Computed values

With DFT (PBEsol), we obtain for LaTi2O5F [P1] a mean atomic volume of 13 Å^3/atom.